DFT results

According to DFT-PBEsol, PbSi5 (#156) has an average volume per atom of 22.7 Å³/atom.